UPbCs2S4 (space group P2/m, no. 10); r2SCAN+rVV10; mean Bader basin volume (Cs) 36.9 Å³; mean Bader basin volume (Pb) 25.3 Å³; mean Bader basin volume (U) 20.4 Å³; mean Bader basin volume (S) 31.6 Å³
Rh4NiMn5 (space group P4/mmm, no. 123); r²SCAN; mean Bader basin volume (Mn) 10.5 Å³; mean Bader basin volume (Ni) 14.0 Å³; mean Bader basin volume (Rh) 17.3 Å³
RhZnSr2O6 (space group R-3, no. 148); r²SCAN; mean Bader basin volume (Sr) 15.7 Å³; mean Bader basin volume (Zn) 8.0 Å³; mean Bader basin volume (Rh) 9.4 Å³; mean Bader basin volume (O) 12.3 Å³
La3AgGeS7 (space group P63); r²SCAN; mean Bader basin volume (Ag) 18.0 Å³; mean Bader basin volume (La) 20.9 Å³; mean Bader basin volume (Ge) 12.0 Å³; mean Bader basin volume (S) 26.8 Å³
La2Pt4Ga3Ge (space group P-4m2); r²SCAN; mean Bader basin volume (La) 21.1 Å³; mean Bader basin volume (Pt) 23.9 Å³; mean Bader basin volume (Ga) 13.8 Å³; mean Bader basin volume (Ge) 15.9 Å³
Y4SiSb2 (space group I-42d, no. 122); r2SCAN+rVV10; mean Bader basin volume (Y) 17.6 Å³; mean Bader basin volume (Si) 35.6 Å³; mean Bader basin volume (Sb) 39.8 Å³
WCr2BiO8 (space group Cmmm, no. 65); r2SCAN+U; mean Bader basin volume (Bi) 14.4 Å³; mean Bader basin volume (Cr) 8.0 Å³; mean Bader basin volume (W) 8.6 Å³; mean Bader basin volume (O) 12.3 Å³
BeHg2Te3 (space group Cmc21, no. 36); r2SCAN+rVV10; mean Bader basin volume (Hg) 28.6 Å³; mean Bader basin volume (Be) 3.1 Å³; mean Bader basin volume (Te) 39.6 Å³
C14H9Cu2N5S2 (space group P21, no. 4); r2SCAN+rVV10; mean Bader basin volume (Cu) 13.9 Å³; mean Bader basin volume (C) 10.0 Å³; mean Bader basin volume (N) 15.2 Å³; mean Bader basin volume (H) 5.5 Å³; mean Bader basin volume (S) 24.9 Å³
Sc2Ir5GaB2 (space group P4/mbm); r²SCAN; mean Bader basin volume (Sc) 9.3 Å³; mean Bader basin volume (Ir) 18.2 Å³; mean Bader basin volume (Ga) 10.6 Å³; mean Bader basin volume (B) 6.5 Å³
Tc2LiNa3O6 (space group C2/m, no. 12); r²SCAN; mean Bader basin volume (Na) 7.5 Å³; mean Bader basin volume (Li) 3.0 Å³; mean Bader basin volume (Tc) 10.8 Å³; mean Bader basin volume (O) 13.5 Å³
AlAuAg2 (space group C2/m, no. 12); r²SCAN; mean Bader basin volume (Ag) 17.4 Å³; mean Bader basin volume (Au) 22.6 Å³; mean Bader basin volume (Al) 8.9 Å³